AgZn2GaSe4 [I-4, no. 82]
functional: HSE
computed Eg^dir: 1.58 eV

KBH4 [R3m, no. 160]
functional: HSE
computed Eg^dir: 7.39 eV

Zn(NH2)F [P212121, no. 19]
functional: r2SCAN+rVV10
average volume per atom: 9.3 Å³/atom

ordered PbI0.5BrCl0.5 [Pmc21, no. 26]
functional: DD-RSH-CAM with spin-orbit coupling
computed energy gap: 3.10 eV

NaTh2As3 [Immm]
functional: r2SCAN+rVV10
D_calc: 7.14 g/cm^3
formation energy with respect to competing phases: 31 meV/atom
cohesive energy: 5.15 eV/atom

AcTaO4 [Cmc21], temperature: 300
functional: Boltzmann equation in PBEsol
average phonon thermal conductivity at 300 K from Boltzmann transport with the PBEsol functional: 2.72 W/m·K

TmIr3B2 [P6/mmm, no. 191]
functional: r2SCAN, harmonic
lowest Γ-point optical phonon frequency (r2SCAN, negative if imaginary): 22 cm-1
highest q = 0 phonon frequency from the analytic part of the r2SCAN dynamical matrix: 654 cm-1
lowest cell-doubling phonon frequency (r2SCAN, negative if imaginary): 37 cm-1
largest imaginary phonon frequency (r2SCAN, given as negative, 0 if none): 0 cm-1
maximum phonon frequency (r2SCAN): 747 cm-1
phonon DOS centroid (r2SCAN): 235 cm-1

LiMgBe4 [F-43m, no. 216]
functional: r²SCAN
average volume per atom: 11.0 Å³/atom